amorphous gallium zinc oxide (Ga:Zn = 5:1 in atomic ratio) with interstitial hydrogen, 174-atom sample no. 6, Fermi level at the conduction band minimum, against ½H2
functional: r²SCAN
remark: a learned potential made the glass; not checked against measurements
lowest defect formation energy over all sites, charge state +1: -1.00 eV
defect formation energy at the lowest-energy site (q = -1, only the hydride counted for q = -1): 0.26 eV

H_i in low-density a-InGaZnO4 (ρ = 4.75 g/cm³), mean over samples, Fermi level at the conduction band minimum, against ½H2
functional: r²SCAN
remark: a learned potential made the glass; not checked against measurements
lowest defect formation energy over all sites, charge state +1: -1.13 eV
defect formation energy at the lowest-energy site (q = -1, only the hydride counted for q = -1): 0.29 eV

an O vacancy in amorphous In-Ga-Zn oxide (In:Ga:Zn = 4:1:1), 174-atom sample no. 4, Fermi level at the conduction band minimum, against ½O2
functional: HISS
remark: a learned potential made the glass; not checked against measurements
lowest defect formation energy over all sites, charge state 0: 2.88 eV

amorphous gallium zinc oxide (Ga:Zn = 1:5 in atomic ratio) with interstitial hydrogen, 150-atom sample no. 7, Fermi level at the conduction band minimum, against ½H2
functional: HISS
remark: a learned potential made the glass; not checked against measurements
lowest defect formation energy over all sites, charge state +1: -0.76 eV
defect formation energy at the lowest-energy site (q = -1, only the hydride counted for q = -1): -0.16 eV

interstitial H in amorphous In-Ga-Zn oxide (In:Ga:Zn = 2:1:2), mean over samples, Fermi level at the conduction band minimum, against ½H2
functional: HSE06
remark: a learned potential made the glass; not checked against measurements
lowest defect formation energy over all sites, charge state +1: -1.30 eV
defect formation energy at the lowest-energy site (q = -1, only the hydride counted for q = -1): 0.85 eV

oxygen vacancy (V_O) in amorphous indium gallium zinc oxide with In:Ga:Zn = 2:3:1, 174-atom sample no. 4, Fermi level at the conduction band minimum, against ½O2
functional: r²SCAN
remark: a learned potential made the glass; not checked against measurements
lowest defect formation energy over all sites, charge state 0: 2.81 eV

amorphous indium zinc oxide (In:Zn = 1:3 in atomic ratio) with interstitial hydrogen, 153-atom sample no. 3, Fermi level at the conduction band minimum, against ½H2
functional: HSE06 (relaxed in HSE06)
remark: a learned potential made the glass; not checked against measurements; the trap may ionise in a larger cell
ΔEf of OH adjacent to two trapped electrons at its lowest-energy site (q = -1): 0.78 eV

H interstitial in amorphous In-Ga-Zn-O (In:Ga:Zn = 3:1:1), 168-atom sample no. 1, Fermi level at the conduction band minimum, against ½H2
functional: HSE06
remark: a learned potential made the glass; not checked against measurements
lowest defect formation energy over all sites, charge state +1: -1.28 eV
defect formation energy at the lowest-energy site (q = -1, only the hydride counted for q = -1): 0.96 eV

amorphous indium zinc oxide (In:Zn = 1:2 in atomic ratio) with interstitial hydrogen, 156-atom sample no. 7, Fermi level at the conduction band minimum, against ½H2
functional: r²SCAN
remark: a learned potential made the glass; not checked against measurements
defect formation energy at the lowest-energy site (q = -1, only the hydride counted for q = -1): 0.93 eV

an O vacancy in amorphous In-Ga-Zn oxide (In:Ga:Zn = 10:1:1), 177-atom sample no. 1, Fermi level at the conduction band minimum, against ½O2
functional: r²SCAN
remark: a learned potential made the glass; not checked against measurements
lowest defect formation energy over all sites, charge state +2: 1.40 eV

amorphous indium zinc oxide (In:Zn = 1:1 in atomic ratio) with interstitial hydrogen, 162-atom sample no. 2, Fermi level at the conduction band minimum, against ½H2
functional: HSE06 (relaxed in HSE06)
remark: a learned potential made the glass; not checked against measurements
lowest defect formation energy over all sites, charge state +1: -1.32 eV
defect formation energy at the lowest-energy site (q = -1, only the hydride counted for q = -1): 0.83 eV

interstitial H in amorphous Ga2O3, 180-atom sample no. 7, Fermi level at the conduction band minimum, against ½H2
functional: DD-PBE0
remark: a learned potential made the glass; not checked against measurements; includes a lasting rearrangement of the glass
ΔEf of OH adjacent to two trapped electrons at its lowest-energy site (q = -1): -1.03 eV

H interstitial in amorphous In-Ga-Zn-O (In:Ga:Zn = 2:1:3), 162-atom sample no. 4, Fermi level at the conduction band minimum, against ½H2
functional: HSE06
remark: a learned potential made the glass; not checked against measurements
lowest defect formation energy over all sites, charge state +1: -1.36 eV
defect formation energy at the lowest-energy site (q = -1, only the hydride counted for q = -1): 0.82 eV

V_O in a-In2O3, 180-atom sample no. 6, Fermi level at the conduction band minimum, against ½O2
functional: r²SCAN
remark: a learned potential made the glass; not checked against measurements; the neutral vacancy may ionise in a larger cell
lowest defect formation energy over all sites, charge state 0: 2.64 eV

oxygen vacancy (V_O) in amorphous indium gallium zinc oxide with In:Ga:Zn = 1:2:1, 171-atom sample no. 2, Fermi level at the conduction band minimum, against ½O2
functional: DD-PBE0
remark: a learned potential made the glass; not checked against measurements
lowest defect formation energy over all sites, charge state 0: 2.60 eV

amorphous indium gallium oxide (In:Ga = 3:1 in atomic ratio) with interstitial hydrogen, 180-atom sample no. 3, Fermi level at the conduction band minimum, against ½H2
functional: HSE06
remark: a learned potential made the glass; not checked against measurements
lowest defect formation energy over all sites, charge state +1: -1.36 eV
defect formation energy at the lowest-energy site (q = -1, only the hydride counted for q = -1): 1.23 eV
ΔEf of OH adjacent to two trapped electrons at its lowest-energy site (q = -1): 0.66 eV